Calculated properties

With r²SCAN, we obtain for a complex of a Mg-for-Si substitution and a Ge-for-Si substitution in α-quartz SiO$_{2}$ (in its lowest form at each charge) (remark: depends on the cell's size; not checked against measurements) a lowest eigenvalue of the elastic dipole tensor in charge state 0 (positive for lattice expansion) of -12.2 eV, a second-largest principal component of the elastic dipole tensor for charge state 0 (positive if the defect expands the lattice) of 8.8 eV and a largest principal value of the elastic dipole tensor in charge state 0 (positive for lattice expansion) of 16.5 eV.